First-principles data

Formula & Space group & System & Method & Mean atomic volume [Å3/atom] \\
\hline
In2Al2PAs3 & P-4m2 & +2% biaxial strain in the (110) plane & HSE06 & 25 \\
Ge3 Si1 V1 W1 & #38 & - & SCAN & 14 \\